formula & symmetry & case & theory & remark & result \\
\hline
Ag$_2$GeTeS$_2$ & Imm2, #44 & F-for-S substitution (F$_{\mathrm{S}}$), defect formation energy minimized over growth conditions & r2SCAN+rVV10 with HSE06 band edges & - & formation energy (E$_F$ = E$_g$/2) 1.05 eV \\
BaDy2PdO5 & P4/mbm & Pd vacancy & r2SCAN with HSE06 band edges & further charges may be stable; 4f levels left out & (2+/0) transition level above the valence band 0.50 eV; (2+/0) transition level below the conduction band 3.38 eV; acceptor ionization energy (0/1−) 0.78 eV; (0/1−) acceptor level below the conduction band 3.11 eV; (1−/2−) double acceptor level above the valence band 0.81 eV; (1−/2−) double acceptor level below the conduction band 3.08 eV \\
willemite-type zinc germanate & - & (21-31)-oriented surface, outermost layer Zn, subsurface Zn and O, from the bulk band edges & r²SCAN & - & ionisation energy 7.41 eV \\
defect chalcopyrite CdAl2Te4 & I-4 & Te on Al's site, site 2b at 0 0 0.5 & r2SCAN+rVV10 with HSE06 band edges & - & unpaired electron count at charge +1 0.00; unpaired electron count at charge 0 1; unpaired electron count at charge -1 0.00; unpaired electron count at charge -2 1; unpaired electron count at charge -3 0.00 \\
Pt$_2$SnS$_6$ & C2/m, #12 & missing S atom (V$_{\mathrm{S}}$), lattice site 4i, frac. coords [0.33, 0, 0.9] & HSE & further charges may be stable & (2+/1+) double donor level above the valence band 0.02 eV; (2+/1+) double donor level below the conduction band 1.91 eV; (1+/0) donor level above the valence band 1.31 eV; donor ionization energy (1+/0) 0.62 eV; acceptor ionization energy (0/1−) 1.79 eV; (0/1−) acceptor level below the conduction band 0.14 eV \\
2H-tungsten disulfide & - & Ti-for-W substitution (Ti$_{\mathrm{W}}$), defect formation energy minimized over growth conditions & r2SCAN+rVV10 with HSE06 band edges & - & defect formation energy of the +1 charge state for E$_F$ at the valence band edge 1.69 eV; defect formation energy of the 0 charge state for E$_F$ at the valence band edge 0.96 eV; defect formation energy of the -1 charge state for E$_F$ at the valence band edge 1.30 eV; defect formation energy of the -2 charge state for E$_F$ at the valence band edge 2.15 eV \\
YAgW$_2$O$_8$ & C2/m, #12 & (11-1)-oriented surface, outermost layer Ag, subsurface a half layer of O, a half layer of O and O, from the bulk band edges & HSE & - & ionisation energy 7.02 eV \\
Ca$_2$FeN$_2$ & C2/m, #12 & (001)-oriented surface, outermost layer Ca, subsurface N & r²SCAN & - & local moment on the iron atoms nearest the surface 2.64 μB \\
BST50 & P4/mmm, #123 & Ba_Sr + Sr_Ba antisite pair, charge: 0 & r²SCAN & - & antisite pair formation energy (nearby sites) 0.14 eV \\
sulvanite Cu$_3$NbTe$_4$ & P-43m, #215 & F-for-Te substitution (F$_{\mathrm{Te}}$) & r2SCAN+rVV10 with HSE06 band edges & further charges may be stable & unpaired electron count at charge +1 0.00; unpaired electron count at charge 0 1 \\
RuAl2 & I4/mmm & (101) surface, ending in Al over Ru & r²SCAN & - & directionally averaged tensile surface stress 2.3 N/m \\
Cu$_2$MgSiSe$_3$S & Cm, #8 & missing Mg atom (V$_{\mathrm{Mg}}$) & r2SCAN with HSE06 band edges & - & unpaired electron count at charge 0 0.00; unpaired electron count at charge -1 1; unpaired electron count at charge -2 0.00 \\
alpha-molybdenum trioxide & Pnma, #62 & H interstitial (H$_{\mathrm{i}}$), atomic chemical potentials pinned by the products of host decomposition & r2SCAN+rVV10 with HSE06 band edges & further charges may be stable & formation energy (E$_F$ = E$_g$/2) -0.02 eV \\
wurtzite zinc selenide & P6$_3$mc, #186 & Zn self-interstitial (Zn$_{\mathrm{i}}$), defect formation energy minimized over growth conditions & r2SCAN with HSE06 band edges & further charges may be stable & defect formation energy of the +2 charge state for E$_F$ at the valence band edge -0.38 eV; defect formation energy of the +1 charge state for E$_F$ at the valence band edge 1.01 eV; defect formation energy of the 0 charge state for E$_F$ at the valence band edge 2.78 eV \\
reidite (zirconium silicate) & - & Si self-interstitial (Si$_{\mathrm{i}}$) & r2SCAN with HSE06 band edges & further charges may be stable & zero-phonon line for hole capture in charge state +2 3.96 eV; structural relaxation energy after a defect of charge +2 captures a hole 1.46 eV; ⟨ħω⟩ (h⁺ capture, initial q = +2) 70 meV; lower limit of the Huang-Rhys parameter for hole capture at q = +2 21.0; classical hole capture barrier from the configuration coordinate diagram (initial charge +2) 1.06 eV; luminescence peak if a centre of charge +2 captures a hole radiatively 2.49 eV \\
orthorhombic Ca$_3$AsN & - & (001)-oriented surface, outermost layer 2 Ca, subsurface Ca, from the bulk band edges & r²SCAN & - & electron affinity χ 0.67 eV \\